Calculated properties

Task: estimate the r2SCAN result for the neutral P vacancy (VP) in zinc-blende gallium phosphide (P-rich).
Answer: ΔE_f 4.10 eV

Task: estimate the r2SCAN+rVV10 result for the neutral Se vacancy (VSe) in tetradymite-type Sb2Te2Se (Se-rich).
Answer: ΔE_f 2.07 eV

Q: What does r2SCAN give for a neutral Ni vacancy in NiZnSn in F-43m (Ni-rich)?
A: The ΔE_f is 0.72 eV.

Task: estimate the r2SCAN+rVV10 result for the neutral S vacancy (VS) in orthorhombic Rb2AgTaS4 in Fddd, orthorhombic (S-rich).
Answer: ΔE_f 3.38 eV

Task: estimate the r2SCAN result for the neutral O vacancy (VO) in rhombohedral La6BiO12 in R-3, rhombohedral (site 18f at 0.04 0.23 0.4, O-rich).
Answer: ΔE_f -0.24 eV

Q: What does r2SCAN give for the neutral Fe vacancy (VFe) in orthorhombic Fe2B7 in Pbam, orthorhombic (site 4g at 0.11 0.97 0, Fe-rich)?
A: The ΔE_f is 1.40 eV.

Task: estimate the r2SCAN+U result for the neutral O vacancy (VO) in trigonal SrMnIrO6 in P312, trigonal (O-rich).
Answer: ΔE_f 2.62 eV

Q: What does r2SCAN give for a neutral Ti vacancy in Bi2Ti4O11 in C2/m (site 4i at 0.12 0 0.53, Ti-rich)?
A: The ΔE_f is 12.29 eV.

Task: estimate the r2SCAN result for a neutral O vacancy in Lu2SiO5 in P21/c (site 4e at 0.36 0.06 0.68, O-rich).
Answer: ΔE_f 6.10 eV

Task: estimate the r2SCAN result for the neutral Ag vacancy (VAg) in monoclinic BaErAgS3 in C2/m, monoclinic (Ag-rich).
Answer: ΔE_f 0.71 eV

Task: estimate the r2SCAN result for the neutral Pt vacancy (VPt) in orthorhombic Y3Pt2Ga9 in Immm, orthorhombic (Pt-rich).
Answer: ΔE_f 2.23 eV

Task: estimate the r2SCAN result for the neutral N vacancy (VN) in orthorhombic zinc germanium nitride in Pna21, orthorhombic (site 4a at 0.07 0.61 0.36, N-rich).
Answer: ΔE_f 3.18 eV